Computed values

vertical MoSSe/MoTe₂ heterostructure of monolayers
functional: r2SCAN+rVV10
interlayer binding energy: 17.3 meV/Å²
d_interlayer: 3.74 Å
interface dipole (ID): 0.0166 eV

vertical PbI₂/MoSe₂ heterostructure of monolayers
functional: r2SCAN+rVV10
interlayer binding energy: 11.8 meV/Å²
d_interlayer: 3.66 Å
interface dipole (ID): -0.0643 eV